Computed values

With transition-state theory on HSE06-D3(BJ)//r2SCAN+rVV10, we obtain for (cyclopentadienyl)tris(dimethylamido)hafnium adsorbed on a full inhibitor layer of benzenethiol (bound by PhSH + NH2* → C6H5S* + NH3; 3.4 per nm²) on NH2/NH-terminated amorphous Si3N4 (4.3 NH2/nm², 4.3 NH/nm²) (1.16 nm² supercell) (remark: not checked against measurements; one patch of a glass that a learned potential made; the slab has a lower form; with estimated vibrations) a log10 k_des (k_des in s⁻¹) for desorption of the intact molecule at 150 °C of 11.1 and a log10 k_des (k_des in s⁻¹) for desorption of the intact molecule at 250 °C of 12.7. With transition-state theory on r2SCAN+rVV10, we obtain for bis(ethylcyclopentadienyl)ruthenium adsorbed on a full inhibitor layer of butanethiol (bound by BuSH → C4H9S* + ½ H2; 5.6 per nm²), less one molecule per cell, on clean (100) surface of TiN (1.78 nm² supercell) (remark: not checked against measurements; the reference layer relaxed to a lower form; with estimated vibrations) a log10 k_des (k_des in s⁻¹) for desorption of the intact molecule at 150 °C of 12.2. Calculations on H2 adsorbed on amorphous TiO2 with 4.1 OH per nm², carrying the product of O-H* + MoF6 → O-MoF5* + HF (with that O pulled off the surface in the product's settled form) (1.46 nm² supercell) with transition-state theory on ωB97M-V//r2SCAN+rVV10 (remark: not checked against measurements; one patch of a glass that a learned potential made; the precursor's own reaction is doubtful; the reference surface relaxed to a lower form) yield a log10 k_des (k_des in s⁻¹) for desorption of the intact molecule at 150 °C of 12.2, a log10 k_des (k_des in s⁻¹) for desorption of the intact molecule at 250 °C of 12.1, a log10 k_des (k_des in s⁻¹) for desorption of the intact molecule at 350 °C of 12.0 and a log10 k_des (k_des in s⁻¹) for desorption of the intact molecule at 450 °C of 11.9. With transition-state theory on HSE06-D3(BJ)//r2SCAN+rVV10, we obtain for WF6 adsorbed on a full inhibitor layer of bis(dimethylamino)dimethylsilane (bound by SiMe2(NMe2)2 + H* → SiC4H12N* + C2H7N; 2.1 per nm²), less one molecule per cell, on amorphous SiO2 with 4.1 OH/nm² (1.45 nm² supercell) (remark: not checked against measurements; one patch of a glass that a learned potential made; the reference layer relaxed to a lower form; the slab has a lower form; with estimated vibrations) a log10 k_des (k_des in s⁻¹) for desorption of the intact molecule at 250 °C of 11.7, a log10 k_des (k_des in s⁻¹) for desorption of the intact molecule at 400 °C of 12.6 and a log10 k_des (k_des in s⁻¹) for desorption of the intact molecule at 550 °C of 13.1. Calculations on butanethiol adsorbed on H-passivated Si(110) with a single H bonded to every outermost Si atom (1.25 nm² supercell) with transition-state theory on optB88-vdW//r2SCAN+rVV10 (remark: not checked against measurements) yield a log10 k_des (k_des in s⁻¹) for desorption of the intact molecule at 150 °C of 11.5 and a log10 k_des (k_des in s⁻¹) for desorption of the intact molecule at 250 °C of 12.5. Calculations on tricarbonyl(trimethylenemethane)ruthenium adsorbed on a full inhibitor layer of ethanol (bound by EtOH → C2H5O* + ½ H2; 5.7 per nm²) on bare Ru(0001) (1.57 nm² cell) with transition-state theory on optB88-vdW//r2SCAN+rVV10 (remark: not checked against measurements; it binds more strongly between the inhibitors; rates may be too high at low temperature; with estimated vibrations) yield a log10 k_des (k_des in s⁻¹) for desorption of the intact molecule at 150 °C of 12.1. Calculations on bis(ethylbenzene)molybdenum adsorbed on a full inhibitor layer of acetic acid (bound by AcOH + OH* → C2H3O2* + H2O; 5.4 per nm²) on amorphous Al2O3 with 7.2 OH per nm² (1.11 nm² cell) with transition-state theory on rev-vdW-DF2//r2SCAN+rVV10 (remark: not checked against measurements; one patch of a glass that a learned potential made; the reference layer relaxed to a lower form; the slab has a lower form; with estimated vibrations) yield a log10 k_des (k_des in s⁻¹) for desorption of the intact molecule at 150 °C of 11.8. Calculations on TaCl5 adsorbed on a full inhibitor layer of butanethiol (bound by BuSH → C4H9S* + ½ H2; 6.1 per nm²) on bare (111) face of copper (1.48 nm² supercell) with transition-state theory on optB88-vdW//r2SCAN+rVV10 (remark: not checked against measurements; with estimated vibrations) yield a log10 k_des (k_des in s⁻¹) for desorption of the intact molecule at 250 °C of 11.7 and a log10 k_des (k_des in s⁻¹) for desorption of the intact molecule at 400 °C of 12.8.